Computed values

According to DFT-r2SCAN, a Ga atom (with a share of the trapped electrons; neighbours O at 1.87, 2.08 and 2.11 Å; nearest metal In at 2.96 Å; 3.32 Å from the defect) at an O vacancy holding one H (charge -1; as H on metal; the missing O was bonded to 3 In and 1 Ga; nearest metals Ga at 1.9 Å, In at 2.4 Å, In at 2.6 Å, In at 2.7 Å and In at 3.1 Å) in non-crystalline In-Ga oxide of metal composition In:Ga = 1:1 (remark: not checked against measurements; a learned potential made the glass; it may ionize in a larger cell; metals trap two of the electrons, and in HSE06 such forms are almost never as stable as charge +1; includes a lasting rearrangement of the glass; without the cell's charged background, about 0.2 eV higher per unit of positive charge; with the core hole its sign may differ) has an initial-state Ga 1s core-level binding energy shift relative to the Ga average in the defect-free film of 0.01 eV and an initial-state ΔBE(Ga 1s) vs. the same atom without the defect of -0.12 eV. According to DFT-r2SCAN, a Ga atom (bonded to 4 O; to 5 O without the defect; 2.58 Å from the defect) at an O vacancy holding one H (charge +1; as H on metal; the missing O was bonded to 1 In and 2 Ga; nearest metals Ga at 2.1 Å, In at 2.5 Å, Ga at 2.6 Å, Ga at 3.2 Å and Ga at 3.4 Å) in amorphous In-Ga-Zn oxide (In:Ga:Zn = 1:4:1) (remark: not checked against measurements; a learned potential made the glass; without the cell's charged background, about 0.2 eV higher per unit of positive charge; with the core hole its sign may differ) has an initial-state Ga 1s core-level binding energy shift relative to the Ga average in the defect-free film of -0.24 eV and an initial-state ΔBE(Ga 1s) vs. the same atom without the defect of 0.10 eV. According to DFT-r2SCAN, a Ga atom (bonded to 4 O; 2.34 Å from the defect) at interstitial H (charge +1; as a hydroxyl; nearest metals Ga at 2.3 Å, Zn at 2.6 Å, Zn at 2.6 Å, Ga at 3.1 Å and Zn at 3.1 Å) in non-crystalline Ga-Zn oxide of metal composition Ga:Zn = 2:1 (remark: not checked against measurements; a learned potential made the glass; without the cell's charged background, about 0.2 eV higher per unit of positive charge; with the core hole its sign may differ) has an initial-state Ga 1s core-level binding energy shift relative to the Ga average in the defect-free film of 0.17 eV and an initial-state ΔBE(Ga 1s) vs. the same atom without the defect of 0.60 eV. At the DFT-r2SCAN level, a Ga atom (bonded to 4 O; 3.91 Å from the defect) at an O vacancy holding two H (charge 0; as two H on metals; the missing O was bonded to 2 Ga and 1 Zn; nearest metals Ga at 1.7 Å, Ga at 2.9 Å, Ga at 3.1 Å, Zn at 3.6 Å and Ga at 3.7 Å) in non-crystalline Ga-Zn oxide of metal composition Ga:Zn = 1:1 (remark: not checked against measurements; a learned potential made the glass; includes a lasting rearrangement of the glass; with the core hole its sign may differ) shows an initial-state Ga 1s core-level binding energy shift relative to the Ga average in the defect-free film of -0.15 eV and an initial-state ΔBE(Ga 1s) vs. the same atom without the defect of 0.10 eV. At the DFT-r2SCAN level, a Ga atom (bonded to 4 O; 2.95 Å from the defect) at an O vacancy (charge 0; the missing O was bonded to 3 In and 1 Ga; nearest metals In at 1.7 Å, Ga at 2.1 Å, In at 2.3 Å, In at 2.4 Å and Ga at 3.0 Å) in non-crystalline In-Ga oxide of metal composition In:Ga = 1:2 (remark: not checked against measurements; a learned potential made the glass; with the core hole its sign may differ) shows an initial-state Ga 1s core-level binding energy shift relative to the Ga average in the defect-free film of 0.25 eV and an initial-state ΔBE(Ga 1s) vs. the same atom without the defect of 0.14 eV. According to DFT-r2SCAN, a Ga atom (bonded to 5 O; 3.47 Å from the defect) at an O vacancy (charge 0; the missing O was bonded to 1 Ga and 2 Zn; nearest metals Ga at 1.5 Å, Zn at 1.5 Å, Zn at 2.1 Å, Ga at 3.2 Å and Zn at 3.4 Å) in non-crystalline Ga-Zn oxide of metal composition Ga:Zn = 1:2 (remark: not checked against measurements; a learned potential made the glass; with the core hole its sign may differ) has an initial-state Ga 1s core-level binding energy shift relative to the Ga average in the defect-free film of -0.06 eV and an initial-state ΔBE(Ga 1s) vs. the same atom without the defect of -0.11 eV. According to DFT-r2SCAN, a Ga atom (neighbours O at 1.84, 1.85 and 1.87 Å; H at 1.58 Å; nearest metal Ga at 2.90 Å; 1.58 Å from the defect) at an O vacancy with one H 3.0 Å away (charge -1; as H on metal; the missing O was bonded to 3 Ga; the metals nearest to the vacant site are Ga at 1.4 Å, Ga at 1.7 Å, Ga at 2.2 Å, Ga at 3.5 Å and Ga at 3.5 Å) in non-crystalline In-Ga oxide of metal composition In:Ga = 1:5 (remark: not checked against measurements; a learned potential made the glass; metals trap two of the electrons, and in HSE06 such forms are almost never as stable as charge +1; includes a lasting rearrangement of the glass; without the cell's charged background, about 0.2 eV higher per unit of positive charge; with the core hole its sign may differ) has an initial-state Ga 1s core-level binding energy shift relative to the Ga average in the defect-free film of 0.09 eV and an initial-state ΔBE(Ga 1s) vs. the same atom without the defect of -0.21 eV. According to DFT-r2SCAN, a Ga atom (bonded to 4 O; 3.73 Å from the defect) at an O vacancy (charge 0; the missing O was bonded to 2 Ga and 1 Zn; nearest metals Ga at 1.5 Å, Ga at 1.5 Å, Zn at 2.0 Å, Ga at 2.9 Å and Zn at 3.5 Å) in a-InGaZnO (In:Ga:Zn = 1:3:2) (remark: not checked against measurements; a learned potential made the glass; with the core hole its sign may differ) has an initial-state Ga 1s core-level binding energy shift relative to the Ga average in the defect-free film of 0.11 eV and an initial-state ΔBE(Ga 1s) vs. the same atom without the defect of 0.02 eV. According to DFT-r2SCAN, a Ga atom (bonded to 4 O; 3.74 Å from the defect) at interstitial H (charge -1; as H on metal; nearest metals Ga at 1.5 Å, Ga at 2.4 Å, Ga at 2.8 Å, Ga at 3.1 Å and Ga at 3.3 Å) in a-InGaZnO (In:Ga:Zn = 2:3:1) (remark: not checked against measurements; a learned potential made the glass; usually not the lowest form at this charge; includes a lasting rearrangement of the glass; without the cell's charged background, about 0.2 eV higher per unit of positive charge; with the core hole its sign may differ) has an initial-state Ga 1s core-level binding energy shift relative to the Ga average in the defect-free film of 0.34 eV and an initial-state ΔBE(Ga 1s) vs. the same atom without the defect of 0.00 eV. At the DFT-r2SCAN level, a Ga atom (neighbours O at 1.85, 1.88 and 1.88 Å; H at 1.66 Å; nearest metal Ga at 2.97 Å; 1.66 Å from the defect) at an O vacancy holding two H (charge 0; as two H on metals; the missing O was bonded to 3 Ga; nearest metals Ga at 1.8 Å, Ga at 1.9 Å, Ga at 2.0 Å, Ga at 2.8 Å and Ga at 3.2 Å) in Ga2O3 in the amorphous state (remark: not checked against measurements; a learned potential made the glass; with the core hole its sign may differ) shows an initial-state Ga 1s core-level binding energy shift relative to the Ga average in the defect-free film of 0.32 eV and an initial-state ΔBE(Ga 1s) vs. the same atom without the defect of 0.32 eV. At the DFT-r2SCAN level, a Ga atom (bonded to 4 O; 3.80 Å from the defect) at interstitial H (charge -1; as H on metal; nearest metals Zn at 1.6 Å, Zn at 1.8 Å, Zn at 2.6 Å, Ga at 2.9 Å and Ga at 3.4 Å) in a-InGaZnO (In:Ga:Zn = 1:3:6) (remark: not checked against measurements; a learned potential made the glass; usually not the lowest form at this charge; includes a lasting rearrangement of the glass; without the cell's charged background, about 0.2 eV higher per unit of positive charge; with the core hole its sign may differ) shows an initial-state Ga 1s core-level binding energy shift relative to the Ga average in the defect-free film of 0.14 eV and an initial-state ΔBE(Ga 1s) vs. the same atom without the defect of 0.06 eV. According to DFT-r2SCAN, a Ga atom (neighbours O at 1.81, 1.82, 1.83 and 1.89 Å; nearest metal Ga at 3.14 Å; 2.42 Å from the defect) at interstitial H (charge +1; as a hydroxyl; nearest metals Ga at 2.4 Å, Ga at 2.4 Å, Ga at 2.8 Å, Ga at 3.0 Å and Ga at 3.1 Å) in non-crystalline Ga-Zn oxide of metal composition Ga:Zn = 5:1 (remark: not checked against measurements; a learned potential made the glass; without the cell's charged background, about 0.2 eV higher per unit of positive charge; with the core hole its sign may differ) has an initial-state Ga 1s core-level binding energy shift relative to the Ga average in the defect-free film of 0.10 eV and an initial-state ΔBE(Ga 1s) vs. the same atom without the defect of 0.54 eV.